With r2SCAN+rVV10, we obtain for rhombohedral Tl2Sb3Te6 [R-3m] a D_calc of 7.11 g/cm3, an E_compound − E_competing phases of 20 meV/atom, a cohesion energy of 2.74 eV per atom and a Fermi-level density of states of 0.51 per eV per atom.

With r2SCAN+rVV10, we obtain for monoclinic Na2SeO4 [P21/c] a D_calc of 3.84 g/cm3, an E_compound − E_competing phases of 222 meV/atom and a cohesion energy of 3.64 eV per atom. As measured, Na2SeO4 (orthorhombic, Fddd) has a density of 3.21 g/cm³.

Calculations on cubic LiMgPdSn [F-43m] with r2SCAN yield a D_calc of 6.28 g/cm3, an E_compound − E_competing phases of -32 meV/atom and a Fermi-level density of states of 0.26 per eV per atom.

With rev-vdW-DF2, we obtain for trigonal Ge2Sb2Te5 a D_calc of 6.23 g/cm3, an E_compound − E_competing phases of 23 meV/atom and a Fermi-level density of states of 0.08 per eV per atom. As measured, Ge2Sb2Te5 (P-3m1) has a density of 6.35 g/cm³ (trigonal, single crystal, X-ray density).

With r2SCAN, we obtain for orthorhombic La2Te [Pnma] a D_calc of 6.23 g/cm3, an E_compound − E_competing phases of 119 meV/atom, a cohesion energy of 4.48 eV per atom and a Fermi-level density of states of 0.51 per eV per atom.

With r2SCAN+rVV10, we obtain for monoclinic PdSnSe3 [C2/m] a D_calc of 5.80 g/cm3, an E_compound − E_competing phases of 46 meV/atom and a cohesion energy of 3.58 eV per atom.

Calculations on cubic Pd2ZrIn [Fm-3m] with r2SCAN yield a D_calc of 9.76 g/cm3, an E_compound − E_competing phases of -28 meV/atom, a cohesion energy of 4.82 eV per atom and a Fermi-level density of states of 0.65 per eV per atom.

Calculations on alpha'-Sr2SiO4 with r2SCAN yield a D_calc of 4.56 g/cm3, an E_compound − E_competing phases of 6 meV/atom and a cohesion energy of 6.09 eV per atom. Measurements on it find a density of 4.506 g/cm³ (orthorhombic).

Calculations on cubic MgTi3Co4 [Im-3m] with r2SCAN yield a D_calc of 6.34 g/cm3, an E_compound − E_competing phases of 43 meV/atom, a cohesion energy of 4.60 eV per atom and a Fermi-level density of states of 0.38 per eV per atom.

With r2SCAN, we obtain for ilmenite-type ZnGeO3 [R-3] a D_calc of 6.24 g/cm3, an E_compound − E_competing phases of 16 meV/atom and a cohesion energy of 4.50 eV per atom.

With r2SCAN, we obtain for half-Heusler MgNiSb [F-43m] a D_calc of 6.19 g/cm3, an E_compound − E_competing phases of -50 meV/atom, a cohesion energy of 3.41 eV per atom and a Fermi-level density of states of 0.48 per eV per atom.

With r2SCAN, we obtain for orthorhombic Au2O3 [Fdd2] a D_calc of 11.08 g/cm3, an E_compound − E_competing phases of -46 meV/atom and a cohesion energy of 3.22 eV per atom. Measurements on Au2O3 (Fdd2) find a density of 10.61 g/cm³.

Calculations on triclinic Ge7Si25 [P1] with r2SCAN yield a D_calc of 3.04 g/cm3, an E_compound − E_competing phases of 6 meV/atom and a cohesion energy of 4.49 eV per atom.

Calculations on monoclinic Ca4NdO(BO3)3 [Cm] with r2SCAN+rVV10 yield a D_calc of 3.64 g/cm3 and an E_compound − E_competing phases of 5 meV/atom.

Calculations on Ti6ZnSn [P-6m2] with r2SCAN yield a D_calc of 5.70 g/cm3, an E_compound − E_competing phases of 30 meV/atom, a cohesion energy of 4.31 eV per atom and a Fermi-level density of states of 0.44 per eV per atom.

With r2SCAN, we obtain for triclinic Li5Ti8O16 [P1] a D_calc of 4.00 g/cm3, an E_compound − E_competing phases of 10 meV/atom, a cohesion energy of 6.16 eV per atom and a Fermi-level density of states of 0.11 per eV per atom.